Calculated properties

Na9Li3BiNb3O16 (R3m), (12-32) surface by r2SCAN (remark: may be polar) → surface energy σ 0.82 J/m²
tetragonal CaB2C2 (P4/mbm), (101) facet by r2SCAN → surface energy σ 1.47 J/m²
cubic PtGeAs (P213), (111) facet by r2SCAN → surface energy σ 0.91 J/m²
monoclinic Rh4GeSbAs2 (Pm), (011) facet by r2SCAN+rVV10 → surface energy σ 1.32 J/m²
orthorhombic NbCoSi (Pnma), (013) facet, treated as non-magnetic by r2SCAN → surface energy σ 2.84 J/m²
hexagonal CsRbSi4O9 (P63), (10-11) facet by r2SCAN (remark: may be polar) → surface energy σ 1.37 J/m²
trigonal Ir3Be2Al (P-3m1), (01-12) facet by r2SCAN → surface energy σ 2.64 J/m²
monoclinic BaInAsTe (P21/c), (102) facet by r2SCAN+rVV10 → surface energy σ 0.38 J/m²